Calculated properties

Formula, Space group, Method, Result
La3AgGeS7, P6_3, r²SCAN, highest linear electro-optical (Pockels) coefficient 0.60 pm/V; maximum n³r 10.3 pm/V; maximum electro-optic figure of merit n³r/ε (ε along the field) 0.67 pm/V
RhSbSe, P2_13, r²SCAN, highest linear electro-optical (Pockels) coefficient 0.44 pm/V; maximum n³r 38.2 pm/V; maximum electro-optic figure of merit n³r/ε (ε along the field) 1.53 pm/V; n 4.435
Ba2Zn2O2TeSe, P3m1, r²SCAN, highest linear electro-optical (Pockels) coefficient 3.17 pm/V; maximum n³r 29.2 pm/V; maximum electro-optic figure of merit n³r/ε (ε along the field) 3.41 pm/V
CaSn3S4, Pm, r2SCAN and r2SCAN+rVV10, highest linear electro-optical (Pockels) coefficient 10.9 pm/V; maximum n³r 572 pm/V; maximum electro-optic figure of merit n³r/ε (ε along the field) 13.7 pm/V
Ca2WO5, C2, r²SCAN, highest linear electro-optical (Pockels) coefficient 2.59 pm/V; maximum n³r 16.1 pm/V; maximum electro-optic figure of merit n³r/ε (ε along the field) 1.91 pm/V
Ag3NSeO3, R3c, r²SCAN, highest linear electro-optical (Pockels) coefficient 4.37 pm/V; maximum n³r 51.8 pm/V; maximum electro-optic figure of merit n³r/ε (ε along the field) 4.86 pm/V
TiSnO4, I-4m2, r²SCAN, highest linear electro-optical (Pockels) coefficient 46.7 pm/V; maximum n³r 489 pm/V; maximum electro-optic figure of merit n³r/ε (ε along the field) 9.73 pm/V
As2SO6, P21212, r2SCAN and r2SCAN+rVV10, highest linear electro-optical (Pockels) coefficient 4.03 pm/V; maximum n³r 23.5 pm/V; maximum electro-optic figure of merit n³r/ε (ε along the field) 2.89 pm/V
ZnAl2Te4 (zinc aluminum telluride), P-42m, r2SCAN and r2SCAN+rVV10, highest linear electro-optical (Pockels) coefficient 3.34 pm/V; maximum n³r 67.4 pm/V; maximum electro-optic figure of merit n³r/ε (ε along the field) 6.82 pm/V
Li2BeSiO4 (lithium beryllium silicate), Pc, r²SCAN, highest linear electro-optical (Pockels) coefficient 1.30 pm/V; maximum n³r 5.75 pm/V; maximum electro-optic figure of merit n³r/ε (ε along the field) 0.87 pm/V
MgGa2SnAs4, I-42m, r2SCAN and r2SCAN+rVV10, highest linear electro-optical (Pockels) coefficient 3.26 pm/V; maximum n³r 119 pm/V; maximum electro-optic figure of merit n³r/ε (ε along the field) 8.93 pm/V
LaMoN3, R3c, r²SCAN, highest linear electro-optical (Pockels) coefficient 17.9 pm/V; maximum n³r 662 pm/V; maximum electro-optic figure of merit n³r/ε (ε along the field) 15.8 pm/V